compound  symmetry  system  method  remark  phonon frequency f_50 at 50% of the accumulated κph [THz]  phonon MFP Λ at κ_cum/κL = 50% [nm]
indium arsenide  -  substitutional Zn on the In site (Zn_{In}), -1 charge state, 1 × 10²⁰ defects per cm³, at 300 K within the relaxation time approximation, excluding scattering by free carriers  HSE06 (partly with r2SCAN force constants) + T-matrix and Boltzmann transport  the same calculation in r2SCAN missed its lab check on dopants that give free carriers; the defect's scattering is probably a little low; the change in the bonds probably reaches beyond the atoms calculated  1.1  440
zinc-blende InP  F-43m  Ru on In's site, charge +1, no free-carrier scattering, 1e20 defects/cm³, 300 K, relaxation-time approximation  r2SCAN + T-matrix and Boltzmann transport  this method missed its lab check on dopants that give free carriers; the defect's scattering is probably a little low  1.3  650
gallium arsenide  -  substitutional P on the Ga site (P_{Ga}), +2 charge state, 1 × 10²⁰ defects per cm³, at 300 K within the relaxation time approximation, excluding scattering by free carriers  PBEsol (partly with r2SCAN force constants) + T-matrix and Boltzmann transport  the same calculation in r2SCAN missed its lab check on dopants that give free carriers; the defect's scattering is probably a little low  1.4  270
zinc-blende BP  F-43m  Sb on B's site, charge +2, no free-carrier scattering, 1e20 defects/cm³, 300 K, relaxation-time approximation  HSE06 (partly with r2SCAN force constants) + T-matrix and Boltzmann transport  the same calculation in r2SCAN missed its lab check on dopants that give free carriers; from a small supercell, whose images affect the defect strongly  6.1  95